Q: What does DFT (r2SCAN) give for ordered IrIn$_{0.5}$Al$_{0.5}$ in P4/mmm?
A: The V$_{zz}$ at the In nucleus is -4.38 ×10²¹ V/m², the EFG asymmetry parameter η at the In site is 0.00, the modulus of the indium nuclear quadrupole coupling e²Qq/h is 81.7 MHz, the In NQR frequency ν$_{NQR}$ (highest line) is 13.6 MHz, the V$_{zz}$ at the Al nucleus is -0.32 ×10²¹ V/m² and the EFG asymmetry parameter η at the Al site is 0.00.

Q: What does DFT (r2SCAN) give for B1 Co1 Sc1 in Pnma?
A: The V$_{zz}$ at the Sc nucleus is -1.39 ×10²¹ V/m², the EFG asymmetry parameter η at the Sc site is 0.14, the modulus of the scandium nuclear quadrupole coupling e²Qq/h is 7.41 MHz, the Sc NQR frequency ν$_{NQR}$ (highest line) is 1.58 MHz, the V$_{zz}$ at the Co nucleus is -2.64 ×10²¹ V/m² and the EFG asymmetry parameter η at the Co site is 0.17.

Task: estimate the r2SCAN+U result for Cs2LiMoF6 in Fm-3m.
Answer: V$_{zz}$ at the Cs nucleus 0.00 ×10²¹ V/m², V$_{zz}$ at the Li nucleus 0.00 ×10²¹ V/m², V$_{zz}$ at the Mo nucleus 0.00 ×10²¹ V/m², V$_{zz}$ at the F nucleus 8.73 ×10²¹ V/m² and EFG asymmetry parameter η at the F site 0.00

Task: estimate the DFT (r2SCAN) result for Ir1 La2 O5 in I4/m.
Answer: V$_{zz}$ at the La nucleus -5.32 ×10²¹ V/m², EFG asymmetry parameter η at the La site 0.48, modulus of the lanthanum nuclear quadrupole coupling e²Qq/h 26.5 MHz and La NQR frequency ν$_{NQR}$ (highest line) 5.55 MHz